First-principles data

intermetallic OsAl (Pm$\bar{3}$m, #221), argon trapped by the osmium vacancy, Ar adjacent to 8 Al and 6 Os; r2SCAN meta-GGA; minimum Ar-Al distance: 2.77 Å; minimum Ar-Os distance: 3.06 Å; off-center displacement of Ar from the vacancy at the nearest ideal Os site: 0.00 Å